We ran DFT (LDA) on TiAgAl [P6$_{3}$/mmc] and found that its energy of formation is -0.24 eV/atom.
When TlInSe [C2/m] is calculated with PET-OMAD-S (machine-learned potential), the energy of formation is -0.31 eV/atom.
We ran DFT (r2SCAN) on PtCu6Tl [P-6m2] and found that its energy of formation is 0.04 eV/atom.
We ran r²SCAN+rVV10 on Ti2MoSn [P42/mmc] and found that its energy of formation is -0.25 eV/atom.
When CoFe$_{2}$Se$_{4}$ [C2/m] is calculated with PET-OMat-S (machine-learned potential), the energy of formation is -0.24 eV/atom.
When TaIrCuAl5 [P3m1] is calculated with hybrid DFT (HSE06) (remark: doubtful: it includes the strain energy of another functional's geometry), the energy of formation is -0.39 eV/atom.
We ran DFT (PBEsol) on Ru$_{2}$AgCu$_{3}$ [Amm2] and found that its energy of formation is 0.46 eV/atom.
When TaCu$_{5}$ [P-62m] is calculated with MACE-MPA-0 (machine-learned potential), the energy of formation is 0.09 eV/atom.
When Sn$_{2}$ZrS$_{4}$Se$_{2}$ [C2/m] is calculated with rVV10, the energy of formation is -0.74 eV/atom.
When Ag5Ge [R32] is calculated with hybrid DFT (HSE06), the energy of formation is 0.07 eV/atom.
When FeCo2Pb [Fm-3m] is calculated with BEEF-vdW, the energy of formation is 0.34 eV/atom.
When NbPt$_{3}$S$_{4}$Se$_{4}$ [P-6m2] is calculated with rev-vdW-DF2, the energy of formation is -0.18 eV/atom.
We ran DFT (r2SCAN) on Ba2ZnSeO6 [Fm-3m] and found that its energy of formation is -1.98 eV/atom.
We ran r²SCAN+rVV10 on Nb$_{2}$MoReTe$_{8}$ [P3m1] and found that its energy of formation is -0.30 eV/atom.
We ran SevenNet-l3i5+D3(BJ) (machine-learned potential) on Ba$_{3}$Mg$_{2}$Cu$_{2}$As$_{4}$ [P-3m1] and found that its energy of formation is -0.84 eV/atom.
We ran RPA@PBEsol on FeMn [R-3m] (remark: not the ground state; doubtful: it includes the strain energy of another functional's geometry) and found that its energy of formation is 0.16 eV/atom.
When SnC$_{8}$Si$_{3}$ [P3m1] is calculated with mBEEF (remark: doubtful: it includes the strain energy of another functional's geometry), the energy of formation is 0.56 eV/atom.
When FeCo$_{2}$Ni$_{2}$Pt [Cm] is calculated with DFT (PBEsol), the energy of formation is -0.07 eV/atom.
We ran DFT (PBEsol) on Sc2Si2O7 [P21/c] and found that its energy of formation is -3.27 eV/atom.
We ran DFT (PBEsol) on PdGaCl$_{6}$ [P-1] and found that its energy of formation is -0.68 eV/atom.
When Hf$_{3}$ZrSe$_{7}$Te [P3m1] is calculated with TM (remark: doubtful: it includes the strain energy of another functional's geometry), the energy of formation is -1.32 eV/atom.
When Hf$_{4}$SeS$_{3}$Te$_{4}$ [Cm] is calculated with TM (remark: doubtful: it includes the strain energy of another functional's geometry), the energy of formation is -1.21 eV/atom.
When MnFeS2 [P-4m2] is calculated with TM (remark: doubtful: it includes the strain energy of another functional's geometry), the energy of formation is -0.53 eV/atom.
When Ga$_{5}$Al$_{3}$P$_{8}$ [Amm2] is calculated with BLYP (remark: doubtful: it includes the strain energy of another functional's geometry), the energy of formation is -0.57 eV/atom.
We ran DFT (PBEsol) on Ca$_{2}$Zn$_{4}$S$_{5}$Te [P3] and found that its energy of formation is -1.07 eV/atom.
We ran DFT (PBEsol) on Zn2SnSiO6 [R3] and found that its energy of formation is -1.87 eV/atom.
When Sn$_{3}$Be$_{2}$Se$_{4}$Te [R3m] is calculated with PET-OMat-S (machine-learned potential), the energy of formation is -0.37 eV/atom.
When MnRhPdGa [F-43m] is calculated with WC (remark: doubtful: it includes the strain energy of another functional's geometry), the energy of formation is -0.47 eV/atom.
We ran DFT (r2SCAN) on Ga$_{4}$PBi$_{3}$ [P-43m] and found that its energy of formation is -0.07 eV/atom.
When Mg4CdHgCu2Se8 [Pm] is calculated with PET-MAD-S 1.6 (machine-learned potential), the energy of formation is -0.85 eV/atom.
We ran DFT (PBEsol) on Mg$_{3}$Be$_{3}$Se$_{5}$Te [P3m1] and found that its energy of formation is -0.86 eV/atom.
When W8Pt [I4/mmm] is calculated with DFT (r2SCAN), the energy of formation is 0.11 eV/atom.